Formula; Case; Theory; Remark; Result
α-cristobalite SiO2(101) with a surface Si-H density of 4.9 nm⁻²; reaction MoOCl4 → MoOCl4* (with its Mo=O added across a bond of the surface's Si, which opens), lateral cell area: 1.63 nm²; r2SCAN+rVV10; -; "Bader partial charge on the reacting Si atom in the transition-state structure 3.24 e; Bader partial charge on the reacting Mo atom in the transition-state structure 2.47 e"
amorphous Si3N4 with 4.3 NH2 and 4.3 NH per nm²; "reaction [C2F3O2]* + HfCp(NMe2)3 → NMe2* + [C2F3O2]Hf(C5H5)(NMe2)2 (HfCp(NMe2)3 = (cyclopentadienyl)tris(dimethylamido)hafnium) at a full inhibitor layer of CF3COOH (bound by CF3COOH + NH2* → C2O2F3* + NH3; 3.4 per nm²), less one molecule per cell,, 1.16 nm² cell"; r2SCAN+rVV10; "an unconfirmed saddle; one patch of a glass that a learned potential made; the slab has a lower form"; "Bader partial charge on the reacting Si atom in the transition-state structure 3.08 e; Bader partial charge on the reacting O atom in the transition-state structure -1.37 e; Bader partial charge on the reacting Hf atom in the transition-state structure 2.37 e; Bader partial charge on the reacting N atom in the transition-state structure -1.18 e"